ZrTi5N6 (P-3m1) by PET-OMAD-S (machine-learned potential) → c44 193.7 GPa, isotropic Poisson ratio (VRH) 0.253, aggregate compressional wave velocity VP 8.942 km s⁻¹, transverse wave speed cT in a polycrystalline solid 5.139 km s⁻¹, Debye characteristic temperature from elastic data 797.1 K
Pd₂InGa (Fm3̄m) by DFT-LDA → volume 15.4 Å3/atom